Calculated properties

Si(100)-(2×1), with one H on each dimer atom, O atom (bonded to 2 Si of the surface) of reacted MoOCl4 (split into Cl4Mo (on H) and O (on Si)), coverage 0.85 per nm²
functional: r2SCAN+rVV10
remark: other products may be lower
shortest O–Si_surf bond distance: 1.64 Å
longest O–Si bond length to the surface: 1.66 Å
height relative to the topmost heavy atom of the surface before adsorption: 0.6 Å

siloxane-bridged α-quartz SiO2(0001), bare, surface O atom (bonded to 2 Si, and to Al of the adsorbate; 0.1 Å above the adsorbate-free surface's top heavy atom) beside intact adsorbed AlMe2(OiPr), coverage 0.70 per nm²
functional: r2SCAN+rVV10
shortest O–Si bond: 1.65 Å
longest O-Si bond distance: 1.71 Å
substrate–adsorbate bond distance d(O–Al): 1.96 Å